Computed values

| Formula | Symmetry | Method | Formation energy per atom [eV/atom] |
|---|---|---|---|
| MnTiF6 (manganese fluorotitanate) | R-3, #148 | DFT (PBEsol) | -3.02 |
| Al1 As1 Ga2 P2 | C222_1, #20 | DFT (PBEsol) | -0.42 |